DFT results

Calculations on Ni_Al in AuAl [I4/mcm] (1 in every 16 substituted) with PET-OMat-S (machine-learned potential) yield a substitution energy of 1.17 eV. Calculations on a (110)-oriented surface of Rb2KRhF6 [Fm-3m] (6.3 Å thick) with DFT (r2SCAN) yield an ionization potential of 4.63 eV. Calculations on a (311)-oriented surface of fluorite-type PtSn2 (9.7 Å thick) with hybrid DFT (HSE06) (remark: doubtful: it includes the strain energy of another functional's geometry) yield a surface energy of 0.78 J/m2. With DFT-PBEsol, we obtain for a (100)-oriented surface of NbRhAs2 [Pnma] (8.5 Å thick) a density of states within about 0.2 eV of the Fermi level of 0.694 states/eV per atom. With DFT-PBEsol, we obtain for Sn_In (site 1 of 5) in Ba2AgIn7 [C222] (1 in every 21 substituted) a density of states within about 0.4 eV of the Fermi level of 0.364 states/eV per atom. With DFT (r2SCAN), we obtain for a (100)-oriented surface of TaPt5 [C2/m] (12.6 Å thick) a work function of 5.16 eV. With DFT (r2SCAN), we obtain for LaZn5Ga7 [C2] (remark: doubtful) a density of states within about 0.4 eV of the Fermi level of 0.336 states/eV per atom. With DFT (r2SCAN), we obtain for v_Ge^{0} in AuGeAs2 [I-42d] (32-atom simulation cell) a mean outward shift of the defect site's first shell of neighbours of -0.226 Å and a largest shift of a host atom of 0.235 Å. With r²SCAN+D3(BJ), we obtain for v_O^{0} (next to 1 Ag, 1 Pd and 2 Sc) in Sc3PdAg3O8 [C2/m] (pure-element reservoirs, 30-atom supercell) a formation energy of 2.35 eV. Calculations on v_Ta^{0} (site 2 of 4) in Ta4WC2N3 [P3m1] (40-atom simulation cell) with DFT-PBEsol yield a density of states within about 0.4 eV of the Fermi level of 0.243 states/eV per atom. Calculations on ZrNb5Mo10 [I-42m] (close pair) with DFT (r2SCAN) yield a shortest distance between the two Zr atoms of 3.220 Å. With HISS+SOC, we obtain for MgGaAs [C2] (remark: doubtful) a calculated smallest direct gap of 0.969 eV.